Computed values

We ran LAK + Boltzmann transport with a constant mean free path on SnNbS₂ (P6₃/mmc, hexagonal) (r2SCAN structure) (remark: the same calculation in r2SCAN missed its lab check; the mean Hall coefficient's sign depends on the scattering that is assumed; so anisotropic that a polycrystal's value can lie far from the mean) and found that its apparent carrier conc. n_Hall at 295 K (from magnitude of avg. R_H) is 23.9 ×10²² cm⁻³ and its μ_H(295 K) per nm of mean free path is 0.118 cm²/Vs.
When LiCaGe₂ (Pnma, orthorhombic) (r2SCAN structure, axes b < a < c) is calculated with r2SCAN+SOC + Boltzmann transport with a constant mean free path (remark: the same calculation in r2SCAN missed its lab check; so anisotropic that a polycrystal's value can lie far from the mean), the apparent carrier conc. n_Hall at 295 K (from magnitude of avg. R_H) is 0.848 ×10²² cm⁻³ and the μ_H(295 K) per nm of mean free path is 2.50 cm²/Vs.
We ran r2SCAN+SOC + Boltzmann transport with a constant mean free path on Rb (Im3̄m, cubic) (r2SCAN structure) (remark: the same calculation in r2SCAN missed its lab check) and found that its apparent carrier conc. n_Hall at 295 K (from magnitude of avg. R_H) is 1.05 ×10²² cm⁻³ and its μ_H(295 K) per nm of mean free path is 2.24 cm²/Vs.
When body-centered cubic Na (r2SCAN structure) is calculated with LAK + Boltzmann transport with a constant mean free path (remark: the same calculation in r2SCAN missed its lab check), the apparent carrier conc. n_Hall at 295 K (from magnitude of avg. R_H) is 2.66 ×10²² cm⁻³ and the μ_H(295 K) per nm of mean free path is 1.65 cm²/Vs.
When Mg2Ir5BeB2 (P4/mbm) (r2SCAN structure) is calculated with HSE06 + Boltzmann transport with a constant mean free path (remark: the same calculation in r2SCAN missed its lab check; may not be converged; so anisotropic that a polycrystal's value can lie far from the mean), the apparent carrier conc. n_Hall at 295 K (from magnitude of avg. R_H) is 3.85 ×10²² cm⁻³ and the μ_H(295 K) per nm of mean free path is 1.27 cm²/Vs.
When Sr7Au3 (P63mc) (r2SCAN structure) is calculated with PBEsol + Boltzmann transport with a constant mean free path (remark: the same calculation in r2SCAN missed its lab check), the apparent carrier conc. n_Hall at 295 K (from magnitude of avg. R_H) is 1.03 ×10²² cm⁻³ and the μ_H(295 K) per nm of mean free path is 1.45 cm²/Vs.
When TiNiAs (Pnma, orthorhombic) (r2SCAN structure, axes b < a < c) is calculated with r2SCAN+SOC + Boltzmann transport with a constant mean free path (remark: the same calculation in r2SCAN missed its lab check), the apparent carrier conc. n_Hall at 295 K (from magnitude of avg. R_H) is 5.14 ×10²² cm⁻³ and the μ_H(295 K) per nm of mean free path is 0.567 cm²/Vs.
We ran HSE06 + Boltzmann transport with a constant mean free path on Pd₅AgP (P4/mmm, tetragonal) (r2SCAN structure) (remark: the same calculation in r2SCAN missed its lab check) and found that its apparent carrier conc. n_Hall at 295 K (from magnitude of avg. R_H) is 3.95 ×10²² cm⁻³ and its μ_H(295 K) per nm of mean free path is 1.17 cm²/Vs.
We ran HSE06 + Boltzmann transport with a constant mean free path on Zr₃Pd₄ (R3̄, rhombohedral) (r2SCAN structure) (remark: the same calculation in r2SCAN missed its lab check) and found that its apparent carrier conc. n_Hall at 295 K (from magnitude of avg. R_H) is 1.48 ×10²² cm⁻³ and its μ_H(295 K) per nm of mean free path is 1.95 cm²/Vs.
We ran HSE06 + Boltzmann transport with a constant mean free path on LuNi₄B (P6/mmm, hexagonal) (r2SCAN structure) (remark: the same calculation in r2SCAN missed its lab check; so anisotropic that a polycrystal's value can lie far from the mean) and found that its apparent carrier conc. n_Hall at 295 K (from magnitude of avg. R_H) is 4.69 ×10²² cm⁻³ and its μ_H(295 K) per nm of mean free path is 0.820 cm²/Vs.
When HfCoAs (Pnma, orthorhombic) (r2SCAN structure, axes b < a < c) is calculated with r2SCAN+SOC + Boltzmann transport with a constant mean free path (remark: the same calculation in r2SCAN missed its lab check; its Fermi surface is small, so slight doping could change this greatly), the apparent carrier conc. n_Hall at 295 K (from magnitude of avg. R_H) is 0.221 ×10²² cm⁻³ and the μ_H(295 K) per nm of mean free path is 1.42 cm²/Vs.
When Li₂AgSn (F4̄3m, cubic) (r2SCAN structure) is calculated with HSE06 + Boltzmann transport with a constant mean free path (remark: the same calculation in r2SCAN missed its lab check), the apparent carrier conc. n_Hall at 295 K (from magnitude of avg. R_H) is 2.59 ×10²² cm⁻³ and the μ_H(295 K) per nm of mean free path is 1.98 cm²/Vs.
We ran HSE06 + Boltzmann transport with a constant mean free path on fluorite-type YH₂ (r2SCAN structure) (remark: the same calculation in r2SCAN missed its lab check) and found that its apparent carrier conc. n_Hall at 295 K (from magnitude of avg. R_H) is 49.7 ×10²² cm⁻³ and its μ_H(295 K) per nm of mean free path is 0.0833 cm²/Vs.
When CaAg (Cmcm, orthorhombic) (r2SCAN structure, axes a < c < b) is calculated with HSE06 + Boltzmann transport with a constant mean free path (remark: the same calculation in r2SCAN missed its lab check), the apparent carrier conc. n_Hall at 295 K (from magnitude of avg. R_H) is 7.95 ×10²² cm⁻³ and the μ_H(295 K) per nm of mean free path is 0.575 cm²/Vs.
We ran LAK + Boltzmann transport with a constant mean free path on CaCu5-type SrCu₅ (P6/mmm, hexagonal) (r2SCAN structure) (remark: the same calculation in r2SCAN missed its lab check) and found that its apparent carrier conc. n_Hall at 295 K (from magnitude of avg. R_H) is 5.35 ×10²² cm⁻³ and its μ_H(295 K) per nm of mean free path is 1.10 cm²/Vs.
When Mg₅In₂ (Ibam, orthorhombic) (r2SCAN structure, axes c < a < b) is calculated with LAK + Boltzmann transport with a constant mean free path (remark: the same calculation in r2SCAN missed its lab check), the apparent carrier conc. n_Hall at 295 K (from magnitude of avg. R_H) is 37.4 ×10²² cm⁻³ and the μ_H(295 K) per nm of mean free path is 0.110 cm²/Vs.